formula & space group & theory & remark & result & observed \\
\hline
NaNbO3/BaTiO3 on BaTiO3(001) & - & a dielectric-dependent hybrid+SOC & - & valence band step from BaTiO$_{3}$ to NaNbO$_{3}$ -0.134 eV; theoretical E$_{g}$(NaNbO$_{3}$) 3.14 eV; theoretical E$_{g}$(BaTiO$_{3}$) 3.19 eV & - \\
MAX-phase Ti$_{2}$AlN(0001) covered by orthorhombic ZrGe$_{2}$(010) & - & r2SCAN+rVV10 & - & shortest film–substrate distance 2.62 Å & - \\
trigonal MgAl$_{2}$C$_{2}$(0001) covered by cubic MgAl$_{2}$O$_{4}$(111) & - & r2SCAN+rVV10 & - & work of separation 2.02 J/m^2; shortest film–substrate distance 1.91 Å; interface dipole -2.54 eV & - \\
P6/mmm ScB2(10-11) on Aea2 Si2CN4(100) & - & r2SCAN+rVV10 with HSE06 band edges & this method failed a lab check: a barrier's change between two metals on one substrate & Φ$_{Bn}$ 2.94 eV; Φ$_{Bp}$ 2.83 eV & - \\
trigonal HfTe$_{2}$(0001)/zircon-type HfSiO$_{4}$(100) stack & - & r2SCAN+rVV10 with HSE06 band edges & this method failed a lab check: a barrier's change between two metals on one substrate & Φ$_{Bn}$ 2.98 eV; Φ$_{Bp}$ 4.31 eV & - \\
In0.5625Ga0.4375As/In0.75Al0.25As0.5P0.5 on In0.625Al0.375As(001) & - & HSE06+SOC & - & conduction band step from In$_{0.5625}$Ga$_{0.4375}$As to In$_{0.75}$Al$_{0.25}$As$_{0.5}$P$_{0.5}$ 0.436 eV; valence band step from In$_{0.75}$Al$_{0.25}$As$_{0.5}$P$_{0.5}$ to In$_{0.5625}$Ga$_{0.4375}$As 0.331 eV; theoretical E$_{g}$(In$_{0.5625}$Ga$_{0.4375}$As) 0.540 eV; theoretical E$_{g}$(In$_{0.75}$Al$_{0.25}$As$_{0.5}$P$_{0.5}$) 1.31 eV & - \\
P63/mmc C(0001) on P21/c Ba2TiO4(001) & - & r2SCAN+rVV10 & - & shortest film–substrate distance 3.04 Å; interface dipole 0.00493 eV & - \\
Fm-3m ErSb(100) on Fm-3m TaC(100) & - & r2SCAN+rVV10 & - & work of separation 1.27 J/m^2; shortest film–substrate distance 2.59 Å; contact potential difference (CPD) 0.524 eV & - \\
rhombohedral Bi(01$\bar{1}$2) covered by tetragonal SrNb$_{4}$O$_{6}$(001) & - & r2SCAN+rVV10 & - & work of separation 0.860 J/m^2; shortest film–substrate distance 3.39 Å; contact potential difference (CPD) -2.19 eV & - \\
hexagonal Ru$_{2}$B$_{3}$(10$\bar{1}$0) covered by bcc Na(110) & - & r2SCAN+rVV10 & - & work of separation 1.69 J/m^2; shortest film–substrate distance 2.75 Å; contact potential difference (CPD) -2.13 eV & - \\
interface between TiAl(101) and LaAlO$_{3}$(11$\bar{2}$0) & - & r2SCAN+rVV10 & this method failed a lab check: a work of adhesion's change between two substrates & work of separation 1.83 J/m^2; metal–substrate work of adhesion W$_{a}$ (not exceeding 2σ_metal) 1.83 J/m^2; angle of contact 96.2 degrees & - \\
P63/mmc Zr(0001) on P31c Si3N4(10-10) & - & r2SCAN+rVV10 & this method failed a lab check: work of separation & work of separation 3.96 J/m^2 & - \\
2D heterostructure PtSeS/Mo$_{x}$W$_{1-x}$Te$_{2}$ (x = 0.75) & - & r2SCAN+rVV10 with HSE06 band edges & - & conduction band step from Mo$_{0.75}$W$_{0.25}$Te$_{2}$ to PtSeS -0.785 eV & - \\
Pm-3m Ni3Si(110) on Cmcm Fe3Al2Si4(010) & - & r2SCAN+rVV10 & - & work of separation 4.79 J/m^2; shortest film–substrate distance 2.30 Å; contact potential difference (CPD) 0.116 eV & - \\
cubic Mg$_{3}$NF$_{3}$(100) covered by fcc Au(100) & - & r2SCAN+rVV10 & this method failed a lab check: work of separation & work of separation 1.25 J/m^2 & - \\
GaSbO$_{4}$ & No. 109 & DFT-r2SCAN & - & energy liberated by reaction with solid Al 5.30 eV per Al atom; weight gain in the first step of aluminum uptake 7.0 % & - \\
ScTa$_{2}$C$_{3}$ (scandium tantalum carbide) & No. 164 & DFT-r2SCAN & - & crystallographic density D$_{x}$ 10.67 g/cc; decomposition energy (negative if stable) 21 meV/atom; cohesive energy 7.91 eV atom⁻¹; density of states at the Fermi energy 0.24 per eV per atom & - \\
monolayer ZrS3 on Bi(0001) & - & r2SCAN+rVV10 & - & unrelaxed interfacial cleavage energy 0.303 J/m^2; sheet-to-surface distance 3.29 Å; WF of the contact 4.07 eV; vacuum-level shift ΔE$_{vac}$ upon sheet adsorption 0.680 eV & - \\
rhombohedral LaCuO$_{2}$(01$\bar{1}$2) covered by hexagonal Mg(10$\bar{1}$1) & - & r2SCAN+rVV10 & this method failed a lab check: work of separation & work of separation 0.972 J/m^2 & - \\
tetragonal Bi$_{2}$O$_{2}$Se(103) with a cubic SiGe(110) overlayer & - & r2SCAN+rVV10 with HSE06 band edges & - & valence band step from Bi$_{2}$O$_{2}$Se to SiGe 1.19 eV; conduction band step from Bi$_{2}$O$_{2}$Se to SiGe 1.24 eV & - \\
P63/mmc K3P(10-10) on I-42d CuInS2(103) & - & r2SCAN+rVV10 with HSE06 band edges & - & valence band step from CuInS$_{2}$ to K$_{3}$P 0.924 eV; conduction band step from CuInS$_{2}$ to K$_{3}$P 0.609 eV & - \\
cubic Si(110) with a fluorite CaF$_{2}$(110) overlayer, lattice match 2 & - & r2SCAN+rVV10 with HSE06 band edges & - & valence band step from Si to CaF$_{2}$ -6.68 eV; conduction band step from Si to CaF$_{2}$ 1.70 eV & the interface of Si with CaF2: conduction band offset 2.3 eV (CaF2's edge is the higher, film, (111) face, XPS) \\
monoclinic HfS$_{3}$(001) covered by cubic Y$_{2}$O$_{3}$(110) & - & r2SCAN+rVV10 & - & work of separation 0.494 J/m^2; shortest film–substrate distance 2.99 Å; interface dipole -0.133 eV & - \\
Fm-3m Ac(100) on I4mm Pb2ZrTiO6(110) [perovskite (100)] & - & r2SCAN+rVV10 & - & shortest film–substrate distance 2.63 Å; interface dipole 0.205 eV & - \\
cubic Ba$_{2}$MgWO$_{6}$(110) covered by cubic FeCo(110) & - & r2SCAN+rVV10 & this method failed a lab check: work of separation & work of separation 1.49 J/m^2 & - \\
I41/amd Sn(101) on P63/mmc Hf3Al3C5(0001) & - & r2SCAN+rVV10 & - & work of separation 2.22 J/m^2; shortest film–substrate distance 2.72 Å; contact potential difference (CPD) 1.16 eV & - \\
hexagonal BaAgSb(0001) with a trigonal BaMg$_{2}$P$_{2}$(0001) overlayer & - & r2SCAN+rVV10 with HSE06 band edges & - & valence band step from BaAgSb to BaMg$_{2}$P$_{2}$ -1.74 eV; conduction band step from BaAgSb to BaMg$_{2}$P$_{2}$ -0.343 eV & - \\
tetragonal Nb$_{5}$Se$_{4}$(110) covered by tetragonal Ti$_{5}$Se$_{4}$(110) & - & r2SCAN+rVV10 & - & work of separation 1.68 J/m^2; shortest film–substrate distance 2.53 Å; contact potential difference (CPD) -0.153 eV & - \\
cubic CsF(100) with a tetragonal Ba$_{3}$In$_{2}$O$_{6}$(001) overlayer & - & r2SCAN+rVV10 with HSE06 band edges & - & valence band step from CsF to Ba$_{3}$In$_{2}$O$_{6}$ 2.73 eV; conduction band step from CsF to Ba$_{3}$In$_{2}$O$_{6}$ -2.50 eV & - \\
SrAl$_{2}$Sb$_{2}$O$_{7}$ & No. 155 & an optimally tuned hybrid with spin-orbit coupling & - & theoretical bandgap energy 5.5 eV & - \\
tetragonal Y$_{2}$BiO$_{2}$(103) covered by hexagonal Zn(0001) & - & r2SCAN+rVV10 & - & work of separation 0.952 J/m^2; shortest film–substrate distance 2.13 Å; contact potential difference (CPD) 0.410 eV & - \\
tetragonal Sr$_{2}$TiO$_{4}$(001) with a zinc-blende AlSb(100) overlayer & - & r2SCAN+rVV10 with HSE06 band edges & - & valence band step from Sr$_{2}$TiO$_{4}$ to AlSb 3.20 eV; conduction band step from Sr$_{2}$TiO$_{4}$ to AlSb 1.22 eV & - \\